{"formula": "MnMoAl", "sg": "P4/nmm", "xc": "WC", "remark": "doubtful: it includes the strain energy of another functional's geometry", "energy of formation [eV per atom]": -0.1}
{"formula": "Sr₇CaP₄", "sg": "R3m", "xc": "HISS", "density of states within about 0.4 eV of the Fermi level [states/eV per atom]": 0.383}
{"formula": "TaCrC", "sg": "P3m1", "xc": "DFT-HSE06", "volume [Å³ per atom]": 12}
{"formula": "Mg3Cd3Se2Te4", "sg": "P3m1", "case": "+1% biaxial strain in the (0001) plane, other dimensions held", "xc": "DFT-HSE06", "computed band gap [eV]": 1.7}